With r2SCAN ΔSCF on r2SCAN+rVV10 geometries, we obtain for a C atom (in C9H17N2Zr; bonded to 3 H and N; one of 4 alike) of the adsorbed product of the step Si-H* + ZrCp(NMe2)3 → Si-Zr(C5H5)(NMe2)2* + HNMe2 on hydrogen-passivated Si0.5Ge0.5(100)-2×1 surface (one H on each dimer atom) (coverage 0.82 per nm²) (remark: its lab check passed, but had no case like this; one random arrangement of the alloy; the product may have lower forms) a C 1s BE (vs. E_vac of the adsorbate-free surface, one-point calibration to experiment) of 290.46 eV.

With LAK on r2SCAN geometries, we obtain for the 108 O atoms in non-crystalline In-Ga oxide of metal composition In:Ga = 1:2 (defect-free, quenched sample 4) (remark: such values missed their lab check; a learned potential made the glass) an average absolute nuclear quadrupole coupling constant C_Q of ¹⁷O across all sites of 4.22 MHz, a mean absolute ¹⁷O quadrupolar coupling constant C_Q over the 79 sites coordinated by 3 metal atoms of 4.82 MHz and a mean absolute ¹⁷O quadrupolar coupling constant C_Q over the 27 sites coordinated by 4 metal atoms of 2.37 MHz.

With ωB97M-V/SMD//B3LYP-D4, we obtain for the aqueous oxidation of the Si-Si bond of SiH(OH)-SiH2 in the ring SiH(OH)(SiH2)5 (a cluster model of amorphous silicon) by H2O2 (3 further explicit waters, etchant at 1 mol/L, multistep oxidation) (remark: this method missed its lab check) an electronic energy change on forming the reactant complex from the isolated reactants of -41.1 kJ mol⁻¹, an electronic energy of the first saddle point (Si–O bond making with 3 H transfers) relative to the separated-reactant asymptote of 37.5 kJ mol⁻¹, a ΔEel(separated reactants → intermediate adduct) of 15.8 kJ mol⁻¹, an electronic energy of the second transition state relative to the separated reactants (Si-O forms, Si-Si breaks, O-O breaks and 2 H transfers) of 27.3 kJ/mol and a relative electronic energy of the product complex (separated reactants set to zero) of -560.9 kJ mol⁻¹.

With PBE0-D3(BJ)//ωB97X-D3(BJ), we obtain for the gas-phase protolysis Pt(CH3)3Cp + HI → Pt(CH3)2CpI + CH4 (remark: the same calculation in ωB97M-V missed its lab check on transition metals' reaction enthalpies) an enthalpy of reaction at 298 K of -119.2 kJ mol⁻¹.

With a mean-field microkinetic model on optB88-vdW//rev-vdW-DF2 (worse than guessing on published processes), we obtain for thermal ALD of CuAl2 on Al-terminated θ-CuAl2(001) from [Cu(Me-amd)]2, then AlH(CH3)2 (doses: 10 Pa for 2 s then 100 Pa for 10 s, with 5 s purges, Me-amd: N,N'-dimethylacetamidinate) (remark: this model missed its lab check; growth from the precursor alone may be false; the precursor already loosens a ligand as it lands; the model has no sink for the precursor's carbon, so any that stays limits growth; saturation is unsure, as dense layers rebuild the surface; the cycles deposit an excess of the co-reactant's metal, off the film's composition, with solid AlN favoured; the co-reactant alone keeps depositing its own metal; not yet steady) a net Al GPC at 300 °C of 6300 atoms/nm² and a net Cu GPC at 300 °C of 2.1 atoms/nm².

Calculations on the band of the O-H stretch of hydrogen-bonded OH bonded to Si (one mode per cell) at the reacting site before the step O-MoOCl3* + H2O → O-MoOCl2(OH)* + HCl (earlier: MoOCl4 binds at O-H and loses Cl as HCl) on α-cristobalite SiO2(101) slab bearing 4.9 single silanols (≡Si-OH) per square nanometer of surface (1.6 nm² cell) with DFT-PBEsol (remark: not checked against measurements; rough, from few k-points) yield an IIR per cell (in-plane, x + y) of 920 km/mol.

With rev-vdW-DF2, we obtain for the band of the antisymmetric Mo-C stretch of C bonded to Co, three Mo and O (the higher in wavenumber of 2 such; one mode per cell) at the reacting site after the step CoCp(CO)2 → Co(C5H5)(CO)* + CO* on bare molybdenum (110) substrate (1.1 nm² cell) (remark: the product may have lower forms) an average length of the bonds undergoing the stretching vibration of 2.129 Å.

With r2SCAN on r2SCAN+rVV10 geometries, we obtain for HfS2 (P-3m1) with 11.1% V substitution for Hf (1.7×10²¹ cm⁻³) (bulk layered crystal, periodic array of neutral dopants, at the undoped r2SCAN+rVV10 lattice, no spin-orbit coupling) (remark: not checked against measurements; the valence band edge is ill-defined) a band centre of the majority-spin V d states in the conduction band above the VBM of 2.34 eV, a lower edge of the majority-spin V d band in the conduction band relative to the VBM of 2.16 eV, an upper edge of the majority-spin V d band in the conduction band, above the VBM of 2.72 eV, an occupancy of the majority-spin V d-like state in the CB of 0.0 % and a fraction on V of the V d level in the majority-spin conduction band of 38 %.

With transition-state theory on PBEsol with r2SCAN+rVV10's prefactor, we obtain for a single Mg atom adsorbed at an A-type, square-microfaceted step of Ag(111) (remark: the same calculation in r2SCAN+rVV10 missed its lab check on barriers; the prefactor is assumed, and may be tenfold off) a push-out rate per path for descending the step at 25 °C of 6.5e+06 s⁻¹, a push-out rate per path for descending the step at 100 °C of 8.3e+07 s⁻¹, a push-out rate per path for descending the step at 250 °C of 1.5e+09 s⁻¹ and a push-out rate per path for descending the step at 400 °C of 7.6e+09 s⁻¹.

Calculations on the Ru interstitial in alpha-alumina (charge -1, spin 1/2, about C1 symmetry, nucleus: O with 3 Al at 1.80 to 1.97 Å, 2.77 Å from the atom with the most spin) with DFT-HSE06 (remark: this charge is never the stable one) yield a Np↑ − Np↓ in the atom's PAW sphere of 0.036 electrons.

With ωB97M-V//ωB97X-D3(BJ), we obtain for gaseous Rh(cyclo[CH2CHCHCHCHCH])(EtCp) a 2S+1 (ground state) of 2.

With r2SCAN+rVV10//rev-vdW-DF2, we obtain for Al(EtCp)(CH3) adsorbed on Al-terminated NiAl(100) (remark: the same calculation in rev-vdW-DF2 missed its lab check; an adsorbate's ring lies on the surface, and has nearly left its metal; some starts fell apart, so it may be short-lived) a reaction energy of formation from solid aluminum, gaseous CH4 and gaseous H2 of 6.37 eV.